Computed values

compound; space group; system; theory; remark; result
MgO (magnesium oxide); -; Na–Li complex (Na_Mg–Li_Mg), charge 0, spin 1, about C2v symmetry, nucleus: O with 5 Mg at 2.07 to 2.13 Å and 1 Li at 2.11 Å, 3.02 Å from the atom with the most spin, mean of 2 alike; r2SCAN on HSE06 geometries; HSE06, which gave the structure, may spread the hole too far; "¹⁷O nuclear quadrupole coupling e²Qq/h -1.57 MHz; Voronoi spin population of the atom 0.110 electrons"
Na-In co-doped wurtzite ZnO with 25% Na and 25% In on the cation sites; -; cell and ions relaxed to zero stress, one Zn24Na12In12O48 SQS cell, single ferroelectric domain; DFT (r2SCAN); "the same calculation in r2SCAN+rVV10 missed its lab check; uncertain, as one strain is very soft; functionals disagree widely"; d33 178.2 pm/V
Na/Ge(100)-p(2×2) (single adatom, clean surface with buckled dimers); -; -; r2SCAN+rVV10; may depend on the cell and k-mesh; "d_min(adatom–Ge) at the saddle point of the lowest-energy hopping path 3.04 Å; vertical distance above the clean surface's outermost atom at the saddle of the minimum-barrier hop 0.48 Å; Bader charge at the transition state of the lowest-barrier hop 0.88 e; absolute Hirshfeld spin moment of the adatom at the saddle point of the easiest hop 0.00 μB"
an adlayer of NH2 on Al/Ru-terminated RuAl(110); -; 1.01 nm² cell; r2SCAN+rVV10//rev-vdW-DF2; "not checked against measurements; the slab's lower magnetic state isn't used"; "E_f per adsorbate at 1.0 nm⁻² (average, referenced to NH3(g) and H2(g)) -0.73 eV; E_f per adsorbate at 3.9 nm⁻² (average, referenced to NH3(g) and H2(g)) -0.61 eV; E_f per adsorbate at 5.9 nm⁻² (average, referenced to NH3(g) and H2(g)) -0.57 eV; E_f per adsorbate at 7.9 nm⁻² (average, referenced to NH3(g) and H2(g)) -0.52 eV; E_f per adsorbate at 9.9 nm⁻² (average, referenced to NH3(g) and H2(g)) -0.47 eV; E_f per adsorbate at 11.8 nm⁻² (average, referenced to NH3(g) and H2(g)) -0.43 eV"
gaseous ZrCl3(hmds); -; name: (bis(trimethylsilyl)amido)trichlorozirconium; binary-encounter-Bethe (BEB) theory on G0W0 levels//ωB97X-D3(BJ); not checked against measurements; "Maxwellian EII rate coefficient at kT_e = 2 eV 8e-16 m³/s; Maxwellian EII rate coefficient at kT_e = 3 eV 7.6e-15 m³/s; Maxwellian EII rate coefficient at kT_e = 5 eV 5.5e-14 m³/s; Maxwellian EII rate coefficient at kT_e = 10 eV 3e-13 m³/s"
N on O's site near the interface of amorphous HfO2 on amorphous InGaZn4O7; -; 1.9 Å into the amorphous InGaZn4O7 from interface 2, at a site bonded to 1 Ga + 1 In + 2 Zn; hybrid DFT (HSE06); one site in one model; "total spin magnetic moment (q = +1) 0.00 μB; shortest bond length of the N atom, to O, charge state +1 1.565 Å; atomic charge of N in the intrinsic atomic orbital basis, charge state +1 -0.92 e"
alpha-quartz SiO2; P3221; C on O's site next to interstitial Cu, charge +2, spin 1/2, about C1 symmetry, nucleus: O with 2 Si at 1.58 to 1.64 Å, 2.81 Å from the atom with the most spin; hybrid DFT (HSE06); may be spin-contaminated; atomic p spin population ρp (PAW sphere) 0.032 electrons
4H-silicon carbide; -; Be–Al complex (Be_Si–Al_Si), 4H polytype, charge -1, spin 1, on the hexagonal site of Si and the hexagonal site of Si, about C1 symmetry, nucleus: C with 3 Si at 1.86 to 1.88 Å and 1 Be at 1.90 Å, 3.2 Å from the atom with the most spin; r2SCAN on HSE06 geometries; the ground state is unsure; Voronoi spin population of the atom 0.241 electrons
CuAl2 (copper dialuminide); #140; isolated 3.11 nm thick (110) slab, ordered nitrogen adsorption at 4.9 atoms/nm² on the upper face of a slab of 29 atomic planes, each side ending in Al initially 1.35 Å from the Al plane beneath, conduction along [001] at 300 K; DFT (r2SCAN); not checked against measurements; "width-normalized ballistic conductance at ΔEF = -0.2 eV 24.7 G₀/nm; width-normalized ballistic conductance at ΔEF = -0.1 eV 23.3 G₀/nm; width-normalized ballistic conductance at ΔEF = +0.1 eV 23.7 G₀/nm; width-normalized ballistic conductance at ΔEF = +0.2 eV 25.6 G₀/nm"
VN; P-6m2; Ir migration by the vacancy mechanism, on N's site, paired with a vacancy of N; DFT (r2SCAN); -; "q_Bader(Ir) at the transition state -0.99 e; local magnetic moment on Ir in the transition state 0 μB; defect relaxation volume in the saddle-point configuration 19.5 Å3; minimum Ir-V distance at the transition state 2.19 Å; minimum Ir-N distance at the transition state 2.27 Å"
GaN (gallium nitride); -; P–As complex (P_N–As_N), charge +1, spin 1/2, about C1 symmetry, nucleus: Ga with 3 N at 1.92 to 1.93 Å and 1 As at 2.29 Å, 2.29 Å from the atom with the most spin, the higher in isotropic coupling's size of 2 such; hybrid DFT (HSE06); the isotropic part lacks core polarization; "isotropic hf interaction constant a of ⁶⁹Ga -32.4 MHz; dipolar hyperfine coupling T(⁶⁹Ga) (A∥ = A_iso + 2T) -1.32 MHz"
Si28B6P4O75 glass (a borophosphosilicate with Si, B and P in the atomic proportions 14:3:2); -; reaction P-O + HCl → P-Cl + H-O of one molecule with one P-O bond, for cleavage of an individual 1.57 Å P–O bond chosen for a low-lying transition state, target P bearing 4 O, departing O shared by 1 P and 1 Si, bridging angle 151°; PBE0-D3(BJ) on r2SCAN+rVV10 geometries; "the same calculation in r2SCAN+rVV10 missed its lab check on reaction energies; the glass is a bond-switching model"; product-state energy with the free molecule plus empty glass as the zero of energy (negative = more stable) -0.11 eV
rutile SnO2; P42/mnm; Ir on Sn's site, charge +1, spin 1, about D2h symmetry, nucleus: Sn with 6 O at 2.05 to 2.15 Å, 3.73 Å from the atom with the most spin, mean of 4 alike; hybrid DFT (HSE06); -; "Voronoi spin population of the atom 0.002 electrons; integrated d spin density inside the atomic PAW sphere 0.002 electrons; f-electron spin density integrated over the atomic PAW sphere 0.001 electrons"
HF attack on a Zr(OH)3-OZr(OH)3 cluster representing ZrO2 with Zr–O bond rupture in aqueous medium; -; without additional explicit water molecules, etchant 1 mol L⁻¹, route in which the metal binds the incoming group first; r2SCAN-D4/SMD//B3LYP-D4; "this method missed its lab check; the metal has fewer neighbors than in many solids, so may react far more easily than its film; the metal may hold too few waters; ωB97M-V's barriers on metals are below measured ones; forms with a further bridge, which can be much lower, were left out"; "ΔG‡ at 25 °C (maximum rise in G from the reactants or any prior minimum) 55.1 kJ mol⁻¹; common logarithm of the transition-state theory (TST) rate per bond per second in 1 molar etchant at 25 °C 3.1"
amorphous indium zinc oxide with an atomic In:Zn ratio of 5:1; -; "H atom (neighbours In at 1.87 Å (which has 4 O), In at 2.04 Å (5 O); nearest O at 2.41 and 2.62 Å) at interstitial H (charge -1; as H on metal; nearest metals In at 1.9 Å, In at 2.0 Å, In at 2.8 Å, Zn at 3.0 Å and In at 3.2 Å)"; DFT (r2SCAN); "such values missed their lab check, which had only other elements; a learned potential made the glass; usually not the lowest form at this charge; includes a lasting rearrangement of the glass"; "²H C_Q 0.056 MHz; asymmetry parameter η of the electric field gradient tensor 0.09"
GaAs (gallium arsenide); -; H–Ga complex (H_i–Ga_As), charge 0, spin 1/2, about Cs symmetry, nucleus: As with 4 Ga at 2.44 to 2.47 Å, 3.95 Å from the atom with the most spin, mean of 2 alike; hybrid DFT (HSE06); -; "Voronoi spin population of the atom 0.036 electrons; s-orbital spin population in the atom's PAW sphere 0.002 electrons; atomic p spin population ρp (PAW sphere) 0.020 electrons"